VF5 (vanadium fluoride) (space group Pnma) | rev-vdW-DF2 (remark: has imaginary modes) | shortest F-F interatomic distance: 2.447 angstrom | closest F-V contact: 1.714 angstrom
WOF4 (space group I4) | rev-vdW-DF2 (remark: has imaginary modes) | shortest F-F interatomic distance: 2.591 angstrom | closest F-O contact: 2.665 angstrom | closest F-W contact: 1.859 angstrom | closest O-W contact: 1.733 angstrom
orthorhombic MoF6 | rev-vdW-DF2 (remark: has imaginary modes) | shortest F-F interatomic distance: 2.602 angstrom | closest F-Mo contact: 1.841 angstrom